Crystal, Space group, System, Method, Remark, Overall reaction energy per atom removed [eV]
bulk solid ScF₃, Pm-3m, etch reaction ScF3(s) + CF3COOH(g) → ScF2(CF3COO)(g) + HF(g), ωB97M-V//r2SCAN+rVV10, only r2SCAN+rVV10 has a lab check's verdict, 3.44
MnCl₂ (101̄4) surface, -, "reaction Mn* + 2 Cl* + 2 H(Me2amd)(g) → Mn vacancy + Mn(Me2amd)2(g) + 2 HCl(g) (Me2amd = N,N'-dimethylacetamidinate) at a top Mn atom (originally bonded to 5 Cl), 1.58 nm² slab cell", r2SCAN+rVV10, this method missed its lab check on which materials etch, 3.86
bulk solid AlF₃, R-3c, "etch reaction AlF3(s) + DME(g) → AlF3(DME)(g) (DME = 1,2-dimethoxyethane)", r2SCAN+rVV10, -, 1.66
bulk solid SnO₂, P42/mnm, etch reaction SnO2(s) + 4 CF3COOH(g) → Sn(CF3COO)4(g) + 2 H2O(g), r2SCAN+rVV10, -, 0.53
"ZrO₂(1̄11) (monoclinic, fluorinated surface, 18.0 F/nm²)", -, "reaction Zr* + 4 F* + 3 HCl(g) → Zr vacancy + ZrFCl3(g) + 3 HF(g) at a top Zr atom (originally bonded to 6 F; already out on the surface, 6.4 Å from its lattice site), rebuilt surface, 1.33 nm² simulation cell", r2SCAN+rVV10, "this method missed its lab check on which materials etch; the surface has many rebuilt forms, and lower ones may exist; the surface is metastable, as it has a lower form", 3.12
anatase TiO₂(101) fluorinated to 10.3 F per nm², -, "reaction Ti* + 4 F* + 4 Ga(NMe2)3(g) → Ti vacancy + Ti(NMe2)4(g) + 4 GaF(NMe2)2(g) at a top Ti atom (originally bonded to 4 O and 2 F), 1.16 nm² slab cell", ωB97M-V//r2SCAN+rVV10, r2SCAN+rVV10 missed its lab check on which materials etch, 4.88
LiF (100) surface, -, "reaction Li* + F* + 2 PEt3(g) → Li vacancy + LiF(PEt3)2(g) at a top Li atom (originally bonded to 5 F), 1.18 nm² slab cell", rev-vdW-DF2//r2SCAN+rVV10, not checked against measurements, 2.45
BaF₂ (111) surface, -, "reaction Ba* + 2 F* + HNMe2(g) → Ba vacancy + BaF(NMe2)(g) + HF(g) at a top Ba atom (originally bonded to 7 F), 1.48 nm² slab cell", ωB97M-V//r2SCAN+rVV10, r2SCAN+rVV10 missed its lab check on which materials etch, 7.92
fivefold site on the (011̄2) surface of GaF₃, -, "reaction Ga* + 3 F* + Hacnac(g) → Ga vacancy + GaF2(acnac)(g) + HF(g) (acnac = 4-iminopent-2-en-2-olate) at a top Ga atom (originally bonded to 5 F), 2.01 nm² slab cell", r2SCAN+rVV10, this method missed its lab check on which materials etch, 3.60
LaCl₃ (101̄0) surface, -, "reaction La* + 3 Cl* + 3 NH3(g) → La vacancy + La(NH2)3(g) + 3 HCl(g) at a top La atom (originally bonded to 8 Cl), 1.96 nm² slab cell", HSE06-D3(BJ)//r2SCAN+rVV10, r2SCAN+rVV10 missed its lab check on which materials etch, 9.67
bulk PbF2, Fm-3m, etch reaction PbF2(s) + PMe3(g) → PbF2(PMe3)(g), rev-vdW-DF2//r2SCAN+rVV10, only r2SCAN+rVV10 has a lab check's verdict, 1.39
bare (010) face of beta-phase Ga₂O₃, -, "reaction Ga* + 3 HCl(g) + CH3CN(g) → Ga vacancy holding 3 H + GaCl3(CH3CN)(g) at a top Ga atom (originally bonded to 3 O), 1.37 nm² slab cell", ωB97M-V//r2SCAN+rVV10, "not checked against measurements; the surface is metastable, as it has a lower form", -4.81